Simulation summary

formula & space group & system & method & remark & result \\
\hline
interstitial Ca atom in amorphous hydrogenated silicon carbonitride, a-SiCN:H, containing 21 at.% H & - & EF − E_VBM = Eg/2 & r²SCAN & not checked against measurements; the glass is a bond-switching model; no lower charge was tried; the guest binds to a flaw of the glass in some cells & thermodynamically stable charge state 0.00 e \\
cubic elemental silicon & Fd-3m & Rh substituting for Si at the 90° Shockley partial, Burgers vector 1/6⟨112⟩, line along ⟨110⟩, glide plane (111), core structure: glide set, with the single-period reconstruction, one defect per 15.4 Å of line & HSE06 on r²SCAN geometries & not checked against measurements & lowest-formation-energy charge state in the dislocation core, EF at midgap -1 e; lowest-formation-energy charge state in the bulk crystal, EF at midgap 1 e; ε(0/-1) − E_VBM,bulk at the core 0.34 eV; ε(+1/0) − E_VBM in the bulk 0.59 eV; ε(0/-1) − E_VBM in the bulk 0.88 eV \\